Calculated properties

Task: estimate the rev-vdW-DF2 result for SnS2 in P-6m2 (on the lattice of MoS2).
Answer: density of states N(E) averaged over approximately EF ± 0.2 eV 0.578 states/eV per atom and mean Fermi speed 4.914 10⁵ m/s

Task: estimate the GW (G0W0@r2SCAN) result for hexagonal ordered Ge₀.₇₅Si₀.₂₅C in P6̄m2, hexagonal (-2% [112̄0] uniaxial strain).
Answer: theoretical bandgap 2.23 eV

Q: What does DFT (PBEsol) give for rutile GeO₂ in P4₂/mnm, tetragonal (+1% [100] uniaxial strain, lateral dimensions fixed)?
A: The theoretical direct gap Eg,dir is 1.465 eV.
Experimentally, unstrained GeO2 (rutile, P42/mnm) has a band gap of 4.68 eV.

Task: estimate the DD-r2SCANH result for monoclinic ordered In₀.₅Al₁.₅S₀.₅Te₂.₅ in Cm, monoclinic (at 4.5 GPa).
Answer: theoretical direct gap Eg,dir 1.260 eV